Calculated properties

Task: estimate the r2SCAN result for Ca3Pd2In9 in Immm.
Answer: electron occupation of the 4d subshell per palladium atom 9.4, barycentre of the filled part of the Pd 4d band referenced to the Fermi energy -2.96 eV, electron occupation of the 5s subshell per indium atom 1.1, barycentre of the filled part of the In 5s band referenced to the Fermi energy -5.93 eV, electron occupation of the 5p subshell per indium atom 2.4 and barycentre of the filled part of the In 5p band referenced to the Fermi energy -2.87 eV

Task: estimate the r2SCAN result for Ba2MnS3F2 in Pnma.
Answer: opposite-spin valence band edge below the VBM 0.94 eV and opposite-spin conduction band edge above the CBM 1.03 eV